| compound | symmetry | case | functional | remark | result |
|---|---|---|---|---|---|
| Sr3P6O6N8 | P-3 | n-type carriers | r2SCAN + spin-orbit coupling | - | Seebeck coefficient (1e+18 cm⁻³ doping, 900 K) -647 μV/K; Seebeck coefficient (1e+19 cm⁻³ doping, 900 K) -450 μV/K; Seebeck coefficient (1e+20 cm⁻³ doping, 900 K) -262 μV/K; Seebeck coefficient (1e+21 cm⁻³ doping, 900 K) -114 μV/K |
| BaZnBi2 | I4/mmm | Ba 3d core level, reference: barium, in space group 229 | r2SCAN | - | core-electron binding energy (CEBE) measured from the Fermi level 780.02 eV; XPS chemical shift -0.48 eV; initial-state CLS -1.00 eV; final-state part of the XPS binding energy shift 0.53 eV |
| rocksalt indium nitride | - | p-type carriers | HSE06 + spin-orbit coupling | - | maximum PF/τ at 300 K 160 ×10¹⁰ W/(m K² s); maximum PF/τ at 600 K 270 ×10¹⁰ W/(m K² s); maximum PF/τ at 900 K 340 ×10¹⁰ W/(m K² s) |
| monazite lanthanum phosphate | - | - | r2SCAN | - | √⟨u_a²⟩ of La at 298 K 0.071 Å; √⟨u_b²⟩ of La at 298 K 0.069 Å; root-mean-square displacement of lanthanum along the c axis at 298 K 0.068 Å; √⟨u_a²⟩ of P at 298 K 0.064 Å; √⟨u_b²⟩ of P at 298 K 0.067 Å; root-mean-square displacement of phosphorus along the c axis at 298 K 0.066 Å |
| NiPdSi2 | P21/m | - | r2SCAN | - | rms vibrational amplitude of nickel along a single axis at T = 0 K 0.042 Å; rms vibrational amplitude of palladium along a single axis at T = 0 K 0.035 Å; rms vibrational amplitude of silicon along a single axis at T = 0 K 0.048 Å |
| Hf2(CN2)N2 | P-3m1 | - | r2SCAN | - | mean polar LO phonon energy 65 meV |
| CaCu2SiS4 | I-42m | - | r2SCAN | signs depend on the cell's orientation | electro-optical coefficient r41 1.88 pm/V; electro-optical coefficient r63 0.93 pm/V |
| In2AlF9 | P321 | - | r2SCAN | - | highest longitudinal-optic (LO) polar mode frequency 721 1/cm |
| LaY3Sc4O12 | Pm | at 300 K | r2SCAN | - | lattice thermal conductivity 3.0 W/(m K); monoisotopic lattice thermal conductivity 3.0 W/(m K); lattice contribution to the thermal conductivity with 100 nm grains 2.2 W/(m K); lattice component of thermal diffusivity 1.1 mm²/s; volumetric specific heat at constant volume 2.63 MJ/(m³ K); heat-capacity-weighted anharmonic linewidth (% of frequency) 3.5 |
| Na2Ba2B10O17(OH)2 | C2 | at 600 K | r2SCAN | - | upper cut-off frequency enclosing 50% of the integrated spectral thermal conductivity κ(ω) for 100 nm grains 69 1/cm; upper cut-off frequency enclosing 90% of the integrated spectral thermal conductivity κ(ω) for 100 nm grains 574 1/cm |
| MgGeAs2 (magnesium germanium arsenide) | I-42d | - | r2SCAN | - | compressive thermal stress along a per unit temperature rise in a fixed cell at 300 K 1.1 MPa/K; ∂Pb/∂T at constant strain at 300 K 1.1 MPa/K; compressive thermal stress along c per unit temperature rise in a fixed cell at 300 K 0.83 MPa/K |
| ScGe2 (scandium digermanide) | I41/amd | - | r2SCAN | - | ωp 5.1 eV; root-mean-square Fermi velocity 0.68 ×10⁶ m/s; total density of states at EF (spin up + spin down) 0.39 per eV per atom; electron-phonon interaction constant λel-ph 0.53; electron–phonon transport coupling constant λtr 0.55; energy below which phonons contribute 50% of the transport coupling constant λtr 17 meV |
| CsCuC2 | P42/mmc | - | r2SCAN | - | ε∞ 3.52; ionic part of the relative permittivity 3.24; n 1.88; Δn 0.335; reflectance in the transparent region below the gap 0.093; electronic polarizability 12.2 Å³ per formula unit |
| Ag3SbSe4 | Pmn21 | - | r2SCAN+rVV10 | - | maximum phonon frequency 250 1/cm; frequency of the highest longitudinal optical (LO) mode at the Γ point 249 1/cm; ⟨ωph⟩ 113 1/cm; Debye temperature from the mean phonon frequency 216 K; widest gap in the phonon density of states 35 1/cm; vibrational zero-point energy 21.0 meV/atom |
| La6Ni6P17 | I-43m | - | r2SCAN | - | maximum phonon energy 54 meV |
| Mn3AlTe6 | Pm | at 300 K | r2SCAN+rVV10 | metallic, and in good metals electrons carry most of the heat; the lattice part leaves out scattering by electrons, so may be too high | lattice thermal conductivity 1.5 W/(m K); monoisotopic lattice thermal conductivity 1.6 W/(m K); lattice contribution to the thermal conductivity with 100 nm grains 1.2 W/(m K); lattice component of thermal diffusivity 1.1 mm²/s; volumetric specific heat at constant volume 1.41 MJ/(m³ K); heat-capacity-weighted anharmonic linewidth (% of frequency) 2.4 |
| LiVO2(TeO3) | P212121 | at 300 K | r2SCAN | - | median phonon MFP for thermal transport 13 nm; median heat-carrier speed 2.3 km s⁻¹; τ_median of heat-conducting phonons 5.6 ps |
| Ga4As3N | P-43m | - | r2SCAN + spin-orbit coupling | The undoped crystal's own electrons and holes change the coefficient by 10 μV/K or more up to 10²¹ per cm³ at 300 K, up to 10²¹ at 600 K and up to 10²¹ at 900 K, and the second set's often at heavier doping and lower temperature too. Those values hang on the overlap, and on giving electrons and holes the same relaxation time. r2SCAN can close a real gap. HSE06 gives these bands no gap | 300 K thermoelectric power (TEP) without doping 11 μV/K; 600 K thermoelectric power (TEP) without doping 23 μV/K; 900 K thermoelectric power (TEP) without doping 30 μV/K |
| ZnCr5Se8 | F-43m | at 300 K | r2SCAN | - | median phonon MFP for thermal transport 71 nm; median heat-carrier speed 2.4 km s⁻¹; τ_median of heat-conducting phonons 21 ps |
| YbHCl | P4/nmm | - | r2SCAN | - | ΔHf -1.70 eV per atom |
| NaAlP2S6 | Fdd2 | - | r2SCAN | - | Na-projected mean phonon frequency 142 1/cm; Al-projected mean phonon frequency 270 1/cm; P-projected mean phonon frequency 416 1/cm; S-projected mean phonon frequency 249 1/cm |
| Ba3CrO6 | Cmc21 | - | r2SCAN | signs depend on the cell's orientation | linear electrooptic coefficient r33 (electronic only) 7.62 pm/V; linear electrooptic coefficient r51 (electronic only) -4.38 pm/V; linear electrooptic coefficient r13 (electronic only) -5.10 pm/V; linear electrooptic coefficient r42 (electronic only) -0.55 pm/V; linear electrooptic coefficient r23 (electronic only) -0.69 pm/V |
| CrTiVSe4 | Cm | - | r2SCAN | - | vibrational Helmholtz free energy at 50 K 33 meV/atom; vibrational Helmholtz free energy at 100 K 30 meV/atom; vibrational Helmholtz free energy at 200 K 13 meV/atom; vibrational Helmholtz free energy at 298 K -15 meV/atom; vibrational Helmholtz free energy at 600 K -143 meV/atom; vibrational Helmholtz free energy at 1000 K -371 meV/atom |
| ZrSe3 | P21/m | - | r2SCAN and r2SCAN+rVV10 | - | ε∞ 9.31; ionic part of the relative permittivity 3.21; n 3.05; Δn 0.826; reflectance in the transparent region below the gap 0.256; electronic polarizability 16.9 Å³ per formula unit |